According to r2SCAN-L, P incorporated on the Ge sublattice (P_Ge) in La₂GeI₂ (R3̄m) (on 1 of 7 sublattice sites) (remark: doubtful: it includes the strain energy of another functional's geometry) has a substitutional energy of -3.04 eV.

According to HISS, the Mg₅Rh₆Bi (010) surface (Cmmm) (slab thickness = 6.6 Å) has a DOS near E_F (about ±0.2 eV) of 0.362 states/eV per atom.

According to HSE06, a neutral vacancy on the O sublattice (V_O) in gold oxychloride (AuOCl) (R3̄) (36-atom host supercell) has a theoretical largest energy gap near the Fermi level of 1.541 eV and a theoretical E_LUMO − E_HOMO of 1.541 eV.

According to PET-OMAD-S (machine-learned potential), CaCu₂Si (P6₃/mmc) (remark: without LO-TO splitting) has an ω_max(Γ) of 349 1/cm.

At the r2SCAN+rVV10+SOC level, a sheet of LuHCl (R-3m) (1 layer) shows an E_f of -1.59 eV per atom.

According to r²SCAN, Sr₂TeH₂ (I4/mmm) has a hole eff. mass (directional harmonic avg.) of 0.645 mₑ.

According to rSCAN, a neutral vacancy on the Pd sublattice (V_Pd) (site 4 of 5) in NbPd₁₂Sn₃ (P4/mmm) (32-atom host supercell) has a DOS near E_F (about ±0.4 eV) of 0.388 states/eV per atom.

At the HISS level, the Sc₃CoZn₂ (110) surface (P4/mmm) (slab thickness = 9.0 Å) (remark: doubtful) shows a workfunction of 3.77 eV.

According to PBEsol, Bi incorporated on the vanadium sublattice (Bi_V) in Ta₂VO₆ (P4₂/mnm) (on 1 of 4 sublattice sites) (remark: not the ground state; doubtful: the moment doesn't fit the electron count, so bands are partly filled on this k-mesh) has a total magnetic moment per cell of 8.66 Bohr magnetons and a maximum atom-resolved spin moment of 1.978 Bohr magnetons.

According to PBEsol, the (010) surface of AgH3NBr (P21/m) (11.8 Å film) has a specific surface energy of 0.11 J m⁻².

According to PBEsol, the (110) surface of CdCN2 (I-42d) (10.3 Å film) has a specific surface energy of 0.30 J m⁻².

At the r2SCAN+rVV10 level, Sn incorporated on the Bi sublattice (Sn_Bi) (3-fold site) in CaBi₂TiO₆ (R3) (on 1 of 6 sublattice sites) (remark: doubtful: it includes the strain energy of another functional's geometry) shows a substitutional energy of 0.33 eV.

At the BLYP level, Ti incorporated on the Cr sublattice (Ti_Cr) in PdCr₂Te₄ (I4₁/amd) (on 1 of 8 sublattice sites) (remark: doubtful: it includes the strain energy of another functional's geometry) shows a substitutional energy of -1.25 eV.

At the r²SCAN level, Mg₄Rh₂AuCu (R3̄m) shows a lattice constant a of 4.425 Å and a c of 21.70 Å.

According to HSE06, K substituting for Rb in α-RbN3 (I4/mcm) (1 in 8) has a theoretical largest energy gap near the Fermi level of 5.514 eV and a theoretical E_LUMO − E_HOMO of 5.514 eV.

At the TM level, P incorporated on the C sublattice (P_C) in PbCO₂Cl (C2/m) (on 1 of 8 sublattice sites) (remark: doubtful: the cell's symmetry or starting geometry may have kept it from a lower structure) shows a maximum atom-resolved spin moment of 0.185 Bohr magnetons.